Calculated properties

Compound, Symmetry, Case, Theory, Remark, Result
bismuth trisulfide (Bi2S3), R-3m, "+1.5% biaxial strain in the (0001) plane, other dimensions held", PET-MAD-S 1.6+D3(BJ) (machine-learned potential), -, E(ε) − E(0) 4.264 meV/atom; mean in-plane stress σ_∥ (positive = tensile) 1.696 GPa
Pb4S3Se, Cmmm, -3% biaxial strain in the (001) plane, hybrid DFT (HSE06), doubtful: it includes the strain energy of another functional's geometry, E(ε) − E(0) 9.459 meV/atom
BaCo2CN, Fmmm, -3% biaxial strain in the (001) plane, MACE-MPA-0 (machine-learned potential), -, E(ε) − E(0) 32.10 meV/atom; mean in-plane stress σ_∥ (positive = tensile) -10.66 GPa
InGa2N3, P63mc, "-1.5% biaxial strain in the (0001) plane, other dimensions held", PET-MAD-S 1.6 (machine-learned potential), -, E(ε) − E(0) 7.463 meV/atom; mean in-plane stress σ_∥ (positive = tensile) -6.450 GPa
NiAuSn8, C222, +1% biaxial strain in the (001) plane, SevenNet-l3i5 (machine-learned potential), -, E(ε) − E(0) 0.843 meV/atom; mean in-plane stress σ_∥ (positive = tensile) 0.538 GPa
Mg2Cd2Se3Te, Cm, -1.2% biaxial strain in the (001) plane, PBE+D3(BJ), -, E(ε) − E(0) 1.328 meV/atom; mean in-plane stress σ_∥ (positive = tensile) -0.612 GPa
KAgBr2, P-3m1, +1.5% biaxial strain in the (0001) plane, DFT (LDA), -, E(ε) − E(0) 1.885 meV/atom; mean in-plane stress σ_∥ (positive = tensile) 0.744 GPa
MoGe, P213, +2% biaxial strain in the (001) plane, MACE-MPA-0 (machine-learned potential), -, E(ε) − E(0) 7.558 meV/atom; mean in-plane stress σ_∥ (positive = tensile) 3.973 GPa
OsCoSb4, P2/m, -1% biaxial strain in the (001) plane, DFT (LDA), -, E(ε) − E(0) 3.732 meV/atom; mean in-plane stress σ_∥ (positive = tensile) -3.024 GPa
HfNiSi2, Pmn2_1, +0.5% biaxial strain in the (001) plane, CHGNet 0.3.0 (machine-learned potential), -, E(ε) − E(0) 0.431 meV/atom; mean in-plane stress σ_∥ (positive = tensile) 0.879 GPa
FePt2Ni9, P4/mmm, +1% biaxial strain in the (110) plane, EAM (force field), -, E(ε) − E(0) 2.234 meV/atom; mean in-plane stress σ_∥ (positive = tensile) 3.142 GPa
Mo2N, R-3m, +1.5% uniaxial strain along [0001], MACE-MPA-0 (machine-learned potential), -, E(ε) − E(0) 2.178 meV/atom; uniaxial stress (tension positive) 3.951 GPa
wurtzite magnesium telluride, -, +2% uniaxial strain along [1-100], PET-OMAD-S (machine-learned potential), -, E(ε) − E(0) 1.333 meV/atom; uniaxial stress (tension positive) 0.655 GPa
rhombohedral barium titanium oxide, -, "+2% biaxial strain in the (0001) plane, other dimensions held", rigid-ion Morse (force field), doubtful, E(ε) − E(0) 12.43 meV/atom; mean in-plane stress σ_∥ (positive = tensile) 7.414 GPa
CdHgSeTe, P3m1, -0.5% uniaxial strain along [0001], PBE+D3(BJ), -, E(ε) − E(0) 0.106 meV/atom; uniaxial stress (tension positive) -0.223 GPa
GaIn3O6, Pm, +2% uniaxial strain along [100], PET-OMat-S (machine-learned potential), -, E(ε) − E(0) 2.427 meV/atom; uniaxial stress (tension positive) 2.997 GPa